Computed values

compound	system	theory	remark	result
aqueous cleavage of the Si-O bond of Si(OH)$_3$-OB(OH)$_2$ (a cluster model of borosilicate glass) by HF with H$_3$PO$_4$	3 further explicit waters, etchant at 1 mol/L, its parts already together, associative path	r2SCAN-D4/SMD//B3LYP-D4	this method missed its lab check	Gibbs energy barrier at 25 °C (largest rise from the reactants or any minimum reached first) 53.7 kJ/mol; log10 of the Eyring rate per bond in s⁻¹ (25 °C, 1 mol/L of preassociated etchant) 3.4
wet-etch step in which HF in water breaks the Si–Si bond of the SiH$_3$-SiH$_3$ model of silicon	1 further explicit water, etchant at 1 mol/L, direct path with no adduct	PBE0-D3(BJ)/SMD//B3LYP-D4	this method missed its lab check; a structure keeps a stray imaginary mode	Gibbs energy barrier at 25 °C (largest rise from the reactants or any minimum reached first) 149.0 kJ/mol; log10 of the Eyring rate per bond in s⁻¹ (25 °C, 1 mol/L of etchant) -13.3
Si–N bond cleavage in the silicon nitride cluster model Si(NH$_2$)$_3$-NHSiH$_3$ by HF with H$_3$PO$_4$ in aqueous solution	3 further explicit waters, etchant at 1 mol/L, its parts already together, an alternative to the lowest path found, associative path	LC-ωPBE-D3(BJ)/SMD//B3LYP-D4	this method missed its lab check; the vibrations don't confirm a saddle; ωB97M-V's Si-N barriers are far below those from measured etch rates	Gibbs energy barrier at 25 °C (largest rise from the reactants or any minimum reached first) 49.6 kJ/mol
the aqueous cleavage of the Si-Ge bond of Si(OH)3-GeH3 (a cluster model of SiGe) by acid hydrolysis with H3O⁺	3 further explicit waters, etchant at 1 mol/L, associative path	r2SCAN-D4/SMD//B3LYP-D4	this method missed its lab check; probably too high, as the hydronium must stay beside the bond; ωB97M-V's barriers for Ge and SiGe are far above those from measured etch rates	Gibbs energy barrier at 25 °C (largest rise from the reactants or any minimum reached first) 117.4 kJ/mol; log10 of the Eyring rate per bond in s⁻¹ (25 °C, 1 mol/L of etchant) -7.8
tin silicate model compound SiF$_3$-OSn(OH)$_3$ undergoing Si–O cleavage by HF in aqueous medium	3 further explicit waters, etchant at 1 mol/L, associative path	ωB97M-V/C-PCM//B3LYP-D4	this method missed its lab check; the metal has fewer neighbors than in many solids, so may react far more easily than its film; the metal may hold too few waters; forms with a further bridge, which can be much lower, were left out	Gibbs energy barrier at 25 °C (largest rise from the reactants or any minimum reached first) 30.2 kJ/mol; log10 of the Eyring rate per bond in s⁻¹ (25 °C, 1 mol/L of etchant) 7.5
HF attack on a Si(OH)$_3$-OSi(OH)$_3$ cluster representing SiO$_2$ with Si–O bond rupture in aqueous medium	1 further explicit water, etchant at 1 mol/L, an alternative to the lowest path found, associative path	LC-ωPBE-D3(BJ)/SMD//B3LYP-D4	this method missed its lab check	Gibbs energy barrier at 25 °C (largest rise from the reactants or any minimum reached first) 77.2 kJ/mol
HF$_2$⁻ attack on a Sn(OH)$_3$-OSn(OH)$_3$ cluster representing SnO$_2$ with Sn–O bond rupture in aqueous medium	6 further explicit waters, etchant at 1 mol/L, a path on which the metal first binds the new group	ωB97M-V/C-PCM//B3LYP-D4	this method missed its lab check; the metal has fewer neighbors than in many solids, so may react far more easily than its film; the metal may hold too few waters; ωB97M-V's barriers on metals are below measured ones; forms with a further bridge, which can be much lower, were left out	Gibbs energy barrier at 25 °C (largest rise from the reactants or any minimum reached first) 68.5 kJ/mol; log10 of the Eyring rate per bond in s⁻¹ (25 °C, 1 mol/L of etchant) 0.8
reaction in which Br$_2$ in water oxidizes the indium–arsenic bond of the InAs model cluster InCl$_2$(H$_2$O)-AsH$_2$	3 further explicit waters, etchant at 1 mol/L, an alternative to the lowest path found, multistep oxidation	ωB97M-V/C-PCM//B3LYP-D4	this method missed its lab check; rough, as a constrained structure stands in for a saddle; the metal has fewer neighbors than in many solids, so may react far more easily than its film; the metal may hold too few waters; ωB97M-V's barriers on metals are below measured ones	Gibbs energy barrier at 25 °C (largest rise from the reactants or any minimum reached first) 17.4 kJ/mol
reaction in which Br$_2$ in water oxidizes the germanium–tellurium bond of the GeTe model cluster GeH$_2$(OH)-TeGeH$_3$	3 further explicit waters, etchant at 1 mol/L, multistep oxidation	ωB97M-V/SMD//B3LYP-D4	this method missed its lab check	Gibbs energy barrier at 25 °C (largest rise from the reactants or any minimum reached first) 28.0 kJ/mol; log10 of the Eyring rate per bond in s⁻¹ (25 °C, 1 mol/L of etchant) 7.9; log10 of the second-order Eyring rate constant per bond in L mol⁻¹ s⁻¹ (25 °C, dilute limit) 7.9
reaction in which H$_2$O$_2$ in water oxidizes the germanium–silicon bond of the SiGe model cluster GeH$_2$(SiH$_3$)-SiH$_3$	4 further explicit waters, etchant at 1 mol/L, an alternative to the lowest path found, one-step oxidation	r2SCAN-D4/SMD//B3LYP-D4	this method missed its lab check; ωB97M-V's barriers for Ge and SiGe are far above those from measured etch rates	Gibbs energy barrier at 25 °C (largest rise from the reactants or any minimum reached first) 86.1 kJ/mol
the aqueous cleavage of the Si-Si bond of SiH2(SiH3)-SiH3 (a cluster model of silicon) by F⁻	2 further explicit waters, etchant at 1 mol/L, associative path	ωB97M-V/C-PCM//B3LYP-D4	this method missed its lab check; rough, as its top isn't a saddle	Gibbs energy barrier at 25 °C (largest rise from the reactants or any minimum reached first) 77.7 kJ/mol; log10 of the Eyring rate per bond in s⁻¹ (25 °C, 1 mol/L of etchant) -0.8
In–O bond rupture by aqueous HCl attack on indium silicate modeled as the [In(OH)$_3$–OSi(OH)$_3$]⁻ cluster	3 further explicit waters, etchant at 1 mol/L, its parts already together, a path on which the metal first binds the new group	PBE0-D3(BJ)/SMD//B3LYP-D4	this method missed its lab check; the metal has fewer neighbors than in many solids, so may react far more easily than its film; the metal may hold too few waters; ωB97M-V's barriers on metals are below measured ones; forms with a further bridge, which can be much lower, were left out	Gibbs energy barrier at 25 °C (largest rise from the reactants or any minimum reached first) 21.1 kJ/mol; log10 of the Eyring rate per bond in s⁻¹ (25 °C, 1 mol/L of preassociated etchant) 9.1
the aqueous cleavage of the Si-N bond of Si(NH2)2(OH)-NHSiH3 (a cluster model of silicon nitride) by acid hydrolysis with H3O⁺	2 further explicit waters, etchant at 1 mol/L, associative path	DLPNO-CCSD(T)/CBS//B3LYP-D4 plus ωB97M-V/SMD solvation	this method missed its lab check; probably overstates the barrier, as another protonated group would leave first; ωB97M-V's Si-N barriers are far below those from measured etch rates	Gibbs energy barrier at 25 °C (largest rise from the reactants or any minimum reached first) 69.2 kJ/mol; log10 of the Eyring rate per bond in s⁻¹ (25 °C, 1 mol/L of etchant) 0.7
Ge-H bond breaking of GeH(SiH$_3$)$_2$-H, modeling SiGe, through acid hydrolysis with H$_3$O⁺ in aqueous medium	3 further explicit waters, etchant at 1 mol/L, direct path with no adduct	LC-ωPBE-D3(BJ)/SMD//B3LYP-D4	this method missed its lab check; ωB97M-V's barriers for Ge and SiGe are far above those from measured etch rates	Gibbs energy barrier at 25 °C (largest rise from the reactants or any minimum reached first) 154.3 kJ/mol; log10 of the Eyring rate per bond in s⁻¹ (25 °C, 1 mol/L of etchant) -14.2
Si–O scission in SiO$_2$ by F⁻(aq) with NH$_4$⁺(aq) (cluster model: Si(OH)F$_2$-OSi(OH)$_3$)	3 further explicit waters, etchant at 1 mol/L, its parts already together, an alternative to the lowest path found, associative path	r2SCAN-D4/SMD//B3LYP-D4	this method missed its lab check	Gibbs energy barrier at 25 °C (largest rise from the reactants or any minimum reached first) 54.7 kJ/mol
the aqueous cleavage of the Si-Ge bond of SiH2(GeH3)-GeH3 (a cluster model of SiGe) by water	2 further explicit waters, in pure water, direct path with no adduct	LC-ωPBE-D3(BJ)/SMD//B3LYP-D4	this method missed its lab check; rough, as its top isn't a saddle; ωB97M-V's barriers for Ge and SiGe are far above those from measured etch rates	Gibbs energy barrier at 25 °C (largest rise from the reactants or any minimum reached first) 147.0 kJ/mol; log10 of the Eyring rate per bond in s⁻¹ (25 °C, in pure water) -13.0
hydrolysis of the Si-Si bond in SiH(SiH$_3$)$_2$-SiH$_3$ (a cluster model of silicon) in aqueous solution	2 further explicit waters, in pure water, direct path with no adduct	PBE0-D3(BJ)/SMD//B3LYP-D4	this method missed its lab check	Gibbs energy barrier at 25 °C (largest rise from the reactants or any minimum reached first) 147.9 kJ/mol; log10 of the Eyring rate per bond in s⁻¹ (25 °C, in pure water) -13.1
the aqueous oxidation of the Si-Ge bond of SiH(GeH3)(OH)-GeH3 (a cluster model of SiGe) by H2O2 with F⁻	3 further explicit waters, etchant at 1 mol/L, its parts already together, multistep oxidation	r2SCAN-D4/SMD//B3LYP-D4	this method missed its lab check; ωB97M-V's barriers for Ge and SiGe are far above those from measured etch rates	Gibbs energy barrier at 25 °C (largest rise from the reactants or any minimum reached first) 51.6 kJ/mol; log10 of the Eyring rate per bond in s⁻¹ (25 °C, 1 mol/L of preassociated etchant) 3.8
Si–Si scission by aqueous NH$_4$⁺/HF$_2$⁻ in SiH$_2$F-SiH$_3$ (Si cluster model)	3 further explicit waters, etchant at 1 mol/L, its parts already together, associative path	DLPNO-CCSD(T)/CBS//B3LYP-D4 plus ωB97M-V/SMD solvation	this method missed its lab check	Gibbs energy barrier at 25 °C (largest rise from the reactants or any minimum reached first) 81.5 kJ/mol; log10 of the Eyring rate per bond in s⁻¹ (25 °C, 1 mol/L of preassociated etchant) -1.5
Si–O scission in SiO$_2$ by F⁻(aq) with NH$_4$⁺(aq) (cluster model: Si(OSiH$_3$)$_3$-OSiH$_3$)	3 further explicit waters, etchant at 1 mol/L, its parts already together, associative path	PBE0-D3(BJ)/SMD//B3LYP-D4	this method missed its lab check	Gibbs energy barrier at 25 °C (largest rise from the reactants or any minimum reached first) 82.6 kJ/mol; log10 of the Eyring rate per bond in s⁻¹ (25 °C, 1 mol/L of preassociated etchant) -1.7
aqueous-phase reaction of H$_3$PO$_4$, aided by H$_3$O⁺, with the silicon nitride model compound Si(NH$_2$)$_2$(OH)-N(SiH$_3$)$_2$ to break the Si–N bond	3 further explicit waters, etchant at 1 mol/L, its parts already together, associative path	PBE0-D3(BJ)/SMD//B3LYP-D4	this method missed its lab check; probably overstates the barrier, as another protonated group would leave first; ωB97M-V's Si-N barriers are far below those from measured etch rates	Gibbs energy barrier at 25 °C (largest rise from the reactants or any minimum reached first) 40.4 kJ/mol; log10 of the Eyring rate per bond in s⁻¹ (25 °C, 1 mol/L of preassociated etchant) 5.7
reaction in which H$_2$O$_2$ in water oxidizes the gallium–arsenic bond of the GaAs model cluster Ga(OH)$_2$(H$_2$O)-AsH$_2$	3 further explicit waters, etchant at 1 mol/L, multistep oxidation	DLPNO-CCSD(T)/CBS//B3LYP-D4 plus ωB97M-V/SMD solvation	this method missed its lab check; B3LYP-D4 and ωB97M-V disagree, so the saddle may be misplaced; the metal has fewer neighbors than in many solids, so may react far more easily than its film; the metal may hold too few waters; ωB97M-V's barriers on metals are below measured ones	Gibbs energy barrier at 25 °C (largest rise from the reactants or any minimum reached first) 107.8 kJ/mol; log10 of the Eyring rate per bond in s⁻¹ (25 °C, 1 mol/L of etchant) -6.1
the aqueous cleavage of the Si-Ge bond of SiH2(OH)-GeH3 (a cluster model of SiGe) by HF with H3O⁺	3 further explicit waters, etchant at 1 mol/L, its parts already together, an alternative to the lowest path found, associative path	ωB97M-V/C-PCM//B3LYP-D4	this method missed its lab check; ωB97M-V's barriers for Ge and SiGe are far above those from measured etch rates	Gibbs energy barrier at 25 °C (largest rise from the reactants or any minimum reached first) 116.3 kJ/mol
H$_3$PO$_4$ attack on a Cd(OH)(H$_2$O)$_2$-TeH cluster representing CdTe with Cd–Te bond rupture in aqueous medium	3 further explicit waters, etchant at 1 mol/L, an alternative to the lowest path found, direct path with no adduct	r2SCAN-D4/SMD//B3LYP-D4	this method missed its lab check; the metal has fewer neighbors than in many solids, so may react far more easily than its film; the metal may hold too few waters; ωB97M-V's barriers on metals are below measured ones	Gibbs energy barrier at 25 °C (largest rise from the reactants or any minimum reached first) 62.8 kJ/mol
the aqueous cleavage of the Ti-O bond of TiF3-OTi(OH)3 (a cluster model of TiO2) by HF2⁻	3 further explicit waters, etchant at 1 mol/L, a path on which the metal first binds the new group	ωB97M-V/C-PCM//B3LYP-D4	this method missed its lab check; the metal has fewer neighbors than in many solids, so may react far more easily than its film; the metal may hold too few waters; ωB97M-V's barriers on metals are below measured ones; forms with a further bridge, which can be much lower, were left out	Gibbs energy barrier at 25 °C (largest rise from the reactants or any minimum reached first) 69.4 kJ/mol; log10 of the Eyring rate per bond in s⁻¹ (25 °C, 1 mol/L of etchant) 0.6
aqueous cleavage of the Ge-Ge bond of Ge(OGeH3)2(GeH3)-GeH3 (a cluster model of germanium under its native oxide) by water	3 further explicit waters, in pure water, associative path	r2SCAN-D4/SMD//B3LYP-D4	this method missed its lab check; ωB97M-V's barriers for Ge and SiGe are far above those from measured etch rates	Gibbs energy barrier at 25 °C (largest rise from the reactants or any minimum reached first) 126.0 kJ/mol; log10 of the Eyring rate per bond in s⁻¹ (25 °C, in pure water) -9.3
reaction in which OH⁻, accompanied by N(CH$_3$)$_4$⁺, splits the Si–N bond of the silicon nitride model fragment Si(NH$_2$)$_2$(OH)-NH$_2$ in an aqueous medium	3 further explicit waters, etchant at 1 mol/L, its parts already together, an alternative to the lowest path found, direct path with no adduct	PBE0-D3(BJ)/SMD//B3LYP-D4	this method missed its lab check; ωB97M-V's Si-N barriers are far below those from measured etch rates	Gibbs energy barrier at 25 °C (largest rise from the reactants or any minimum reached first) 80.5 kJ/mol
cleavage of the Si-C bond in Si(OH)$_3$-C$_6$H$_5$ by aqueous OH⁻, a cluster model for as-deposited and plasma-treated low-k dielectrics	3 further explicit waters, etchant at 1 mol/L, associative path	ωB97M-V/SMD//B3LYP-D4	this method missed its lab check; B3LYP-D4 and ωB97M-V disagree, so the saddle may be misplaced	Gibbs energy barrier at 25 °C (largest rise from the reactants or any minimum reached first) 115.6 kJ/mol; log10 of the Eyring rate per bond in s⁻¹ (25 °C, 1 mol/L of etchant) -7.5; log10 of the second-order Eyring rate constant per bond in L mol⁻¹ s⁻¹ (25 °C, dilute limit) -5.1
HF attack on a Hf(OH)$_3$-OHf(OH)$_3$ cluster representing HfO$_2$ with Hf–O bond rupture in aqueous medium	4 further explicit waters, etchant at 1 mol/L, a path on which the metal first binds the new group	PBE0-D3(BJ)/SMD//B3LYP-D4	this method missed its lab check; the metal has fewer neighbors than in many solids, so may react far more easily than its film; the metal may hold too few waters; ωB97M-V's barriers on metals are below measured ones; forms with a further bridge, which can be much lower, were left out	Gibbs energy barrier at 25 °C (largest rise from the reactants or any minimum reached first) 48.4 kJ/mol; log10 of the Eyring rate per bond in s⁻¹ (25 °C, 1 mol/L of etchant) 4.3
Ti–N bond cleavage in TiF$_3$-NHTi(OH)$_3$ (a cluster model of the oxidized titanium nitride surface) by F⁻ in aqueous solution	3 further explicit waters, etchant at 1 mol/L, a path on which the metal first binds the new group	r2SCAN-D4/SMD//B3LYP-D4	this method missed its lab check; the metal has fewer neighbors than in many solids, so may react far more easily than its film; the metal may hold too few waters; ωB97M-V's barriers on metals are below measured ones; forms with a further bridge, which can be much lower, were left out	Gibbs energy barrier at 25 °C (largest rise from the reactants or any minimum reached first) 23.8 kJ/mol; log10 of the Eyring rate per bond in s⁻¹ (25 °C, 1 mol/L of etchant) 8.6
aqueous-phase reaction of HF, aided by H$_3$O⁺, with the silicon nitride model compound SiF$_3$-NHSiF$_3$ to break the Si–N bond	3 further explicit waters, etchant at 1 mol/L, its parts already together, associative path	ωB97M-V/SMD//B3LYP-D4	this method missed its lab check; rough, as its top isn't a saddle; ωB97M-V's Si-N barriers are far below those from measured etch rates	Gibbs energy barrier at 25 °C (largest rise from the reactants or any minimum reached first) 28.8 kJ/mol; log10 of the Eyring rate per bond in s⁻¹ (25 °C, 1 mol/L of preassociated etchant) 7.7
reaction SiF$_3$-OZr(OH)$_3$ + OH⁻ (aqueous Si–O cleavage, Zr silicate cluster model)	3 further explicit waters, etchant at 1 mol/L, associative path	r2SCAN-D4/SMD//B3LYP-D4	this method missed its lab check; the metal has fewer neighbors than in many solids, so may react far more easily than its film; the metal may hold too few waters; forms with a further bridge, which can be much lower, were left out	Gibbs energy barrier at 25 °C (largest rise from the reactants or any minimum reached first) 42.4 kJ/mol; log10 of the Eyring rate per bond in s⁻¹ (25 °C, 1 mol/L of etchant) 5.4